Calculated properties

a (10-10)-oriented δ-AuSn surface in P6_3/mmc (11.3 Å thick) was studied in r²SCAN, where its surface energy γ equals 0.64 J/m^2.
In experiments on In (I4/mmm), the mean surface energy is 0.63 J/m² (generally measured just below the melting point). Within LDA+SOC, a (001)-oriented In surface in Im-3m (11.2 Å thick) (remark: doubtful: it includes the strain energy of another functional's geometry) is found to have a surface energy γ of 0.59 J/m^2.
a (100)-oriented AgCuPdSn surface in Pmn2_1 (6.8 Å thick) was studied in MS2 (remark: doubtful: it includes the strain energy of another functional's geometry), where its surface energy γ equals 1.11 J/m^2.
a (100)-oriented LaRhSi3 surface in I4mm (8.5 Å thick) was studied in r²SCAN, where its surface energy γ equals 1.22 J/m^2.
Within MEAM (force field), a (11-20)-oriented Co2Pd surface in P-3m1 (6.6 Å thick) is found to have a surface energy γ of 2.07 J/m^2.
The (11-20) surface of LiScTe2 in R3m (9.2 Å film) was studied in PBE (remark: doubtful: it includes the strain energy of another functional's geometry), where its surface energy γ equals 0.01 J/m^2.
Within MACE-MPA-0 (machine-learned potential), a (100)-oriented β-GaAlO3 surface in C2/m (17.7 Å thick) is found to have a surface energy γ of 0.63 J/m^2.
In experiments on Ag (Fm-3m), the mean surface energy is 1.14 J/m². a (0001)-oriented hexagonal close-packed Ag surface (7.1 Å thick) was studied in r²SCAN (remark: doubtful: it includes the strain energy of another functional's geometry), where its surface energy γ equals 0.93 J/m^2.
Within PET-OMat-S (machine-learned potential), a (100)-oriented E-phase TiNiSi surface (6.2 Å thick) is found to have a surface energy γ of 2.46 J/m^2.
a (111)-oriented Cs2SnI6 surface in Fm-3m (13.9 Å thick) was studied in PBEsol (remark: doubtful: it includes the strain energy of another functional's geometry), where its surface energy γ equals 0.05 J/m^2.
a (11-20)-oriented LaI surface in P6_3/mmc (9.9 Å thick) was studied in PET-OMat-S (machine-learned potential), where its surface energy γ equals 0.47 J/m^2.
Within PBE, the (0001) surface of Mn3Ir in P63/mmc (8.1 Å film) (remark: doubtful) is found to have a surface energy γ of 2.66 J/m^2.